{"compound": "rhombohedral La7CoCl12", "space_group": "R-3", "method": "r²SCAN+rVV10 shifted to the HSE06 gap", "long-wavelength refractive index": 2.87, "high-frequency relative permittivity": 8.24, "n(589 nm)": 2.01, "double refraction at long wavelengths": 0.324, "birefringence at a wavelength of 589 nm": 0.108, "threshold energy for direct absorption of 1 per micrometer [eV]": 0.63}
{"compound": "Nd2MgIrO6", "space_group": "P21/c", "method": "r²SCAN shifted to the HSE06 gap", "long-wavelength refractive index": 2.45, "high-frequency relative permittivity": 6.02, "n(589 nm)": 1.06, "double refraction at long wavelengths": 0.242, "birefringence at a wavelength of 589 nm": 0.343, "threshold energy for direct absorption of 1 per micrometer [eV]": 1.53}
{"compound": "orthorhombic Pb2MgPuO8", "space_group": "Cmmm", "method": "r²SCAN shifted to the HSE06 gap", "long-wavelength refractive index": 2.19, "high-frequency relative permittivity": 4.80, "n(589 nm)": 2.28, "double refraction at long wavelengths": 0.205, "birefringence at a wavelength of 589 nm": 0.234, "Abbe number (ν_d)": 16}
{"compound": "tetragonal Cs2PdI2Br4", "space_group": "I4/mmm", "method": "r²SCAN+rVV10 shifted to the HSE06 gap", "long-wavelength refractive index": 2.81, "high-frequency relative permittivity": 7.91, "double refraction at long wavelengths": 1.472, "birefringence at a wavelength of 589 nm": 0.560, "threshold energy for direct absorption of 1 per micrometer [eV]": 1.60, "theoretical blueshift of the absorption onset from the bandgap [eV]": 0.38}
{"compound": "orthorhombic MgCl2·4H2O", "space_group": "Pbcn", "method": "r²SCAN+rVV10 shifted to the HSE06 gap", "long-wavelength refractive index": 1.55, "high-frequency relative permittivity": 2.39, "n(589 nm)": 1.56, "double refraction at long wavelengths": 0.054, "birefringence at a wavelength of 589 nm": 0.056, "Abbe number (ν_d)": 61}
{"compound": "NbV2Al", "space_group": "Fm-3m", "method": "r²SCAN shifted to the HSE06 gap", "long-wavelength refractive index": 5.29, "high-frequency relative permittivity": 28.0, "n(589 nm)": 5.43, "threshold energy for direct absorption of 1 per micrometer [eV]": 1.33, "theoretical blueshift of the absorption onset from the bandgap [eV]": 0.07, "threshold energy for direct absorption of 10 per micrometer [eV]": 1.37}
{"compound": "orthorhombic Rb2Pd(NO2)2Cl2", "space_group": "Cmce", "method": "r²SCAN shifted to the HSE06 gap", "long-wavelength refractive index": 1.83, "high-frequency relative permittivity": 3.33, "n(589 nm)": 1.92, "double refraction at long wavelengths": 0.024, "birefringence at a wavelength of 589 nm": 0.054, "Abbe number (ν_d)": 9.5}
{"compound": "monoclinic Ba3SrCa2S6", "space_group": "C2/m", "method": "r²SCAN+rVV10 shifted to the HSE06 gap", "long-wavelength refractive index": 2.12, "high-frequency relative permittivity": 4.50, "n(589 nm)": 2.21, "double refraction at long wavelengths": 0.010, "birefringence at a wavelength of 589 nm": 0.015, "Abbe number (ν_d)": 16}
{"compound": "rhombohedral Ba2La2ZnW2O12", "space_group": "R-3", "method": "r²SCAN shifted to the HSE06 gap", "long-wavelength refractive index": 2.13, "high-frequency relative permittivity": 4.54, "n(589 nm)": 2.18, "double refraction at long wavelengths": 0.089, "birefringence at a wavelength of 589 nm": 0.098, "Abbe number (ν_d)": 30}
{"compound": "monoclinic K2Zr6O13", "space_group": "C2/m", "method": "r²SCAN shifted to the HSE06 gap", "long-wavelength refractive index": 1.87, "high-frequency relative permittivity": 3.51, "n(589 nm)": 1.90, "double refraction at long wavelengths": 0.078, "birefringence at a wavelength of 589 nm": 0.084, "Abbe number (ν_d)": 40}
{"compound": "orthorhombic ordered Sr0.5Ca0.5CdO2", "space_group": "Cmmm", "method": "r²SCAN shifted to the HSE06 gap", "long-wavelength refractive index": 2.11, "high-frequency relative permittivity": 4.45, "n(589 nm)": 2.29, "double refraction at long wavelengths": 0.016, "birefringence at a wavelength of 589 nm": 0.013, "threshold energy for direct absorption of 1 per micrometer [eV]": 2.18}
{"compound": "K2TlCrCl8", "space_group": "P2/m", "method": "r²SCAN+U+rVV10 shifted to the HSE06 gap", "long-wavelength refractive index": 1.82, "high-frequency relative permittivity": 3.32, "n(589 nm)": 1.88, "double refraction at long wavelengths": 0.107, "birefringence at a wavelength of 589 nm": 0.117, "Abbe number (ν_d)": 16}
{"compound": "orthorhombic ordered CsSb0.5As0.5", "space_group": "Imm2", "method": "r²SCAN+rVV10 shifted to the HSE06 gap", "long-wavelength refractive index": 2.74, "high-frequency relative permittivity": 7.48, "n(589 nm)": 2.81, "double refraction at long wavelengths": 0.316, "birefringence at a wavelength of 589 nm": 0.455, "threshold energy for direct absorption of 1 per micrometer [eV]": 0.74}
{"compound": "orthorhombic CaLuCuSeS2", "space_group": "Cmcm", "method": "r²SCAN shifted to the HSE06 gap", "long-wavelength refractive index": 2.50, "high-frequency relative permittivity": 6.25, "n(589 nm)": 2.66, "double refraction at long wavelengths": 0.061, "birefringence at a wavelength of 589 nm": 0.073, "threshold energy for direct absorption of 1 per micrometer [eV]": 2.88}
{"compound": "orthorhombic Ce4O3Cl4", "space_group": "Pmm2", "method": "r²SCAN+U shifted to the HSE06 gap", "long-wavelength refractive index": 2.36, "high-frequency relative permittivity": 5.55, "n(589 nm)": 2.31, "double refraction at long wavelengths": 0.120, "birefringence at a wavelength of 589 nm": 0.253, "threshold energy for direct absorption of 1 per micrometer [eV]": 1.54}
{"compound": "monoclinic PdSiTe3", "space_group": "C2/m", "method": "r²SCAN+rVV10 shifted to the HSE06 gap", "long-wavelength refractive index": 3.37, "high-frequency relative permittivity": 11.4, "n(589 nm)": 4.75, "double refraction at long wavelengths": 0.633, "birefringence at a wavelength of 589 nm": 2.316, "threshold energy for direct absorption of 1 per micrometer [eV]": 1.49}